Pb2GeTa4O13 [P2_1] by r2SCAN -> formation enthalpy -2.62 eV/atom
Ni5O8 [R-3m], temperature: 300 by Boltzmann equation in r²SCAN+U -> mean phonon Γ/ω at 300 K (r2SCAN+U BTE) 0.66 %, coherence fraction κ_C/κ_L at 300 K (r2SCAN+U, BTE) 1.08 %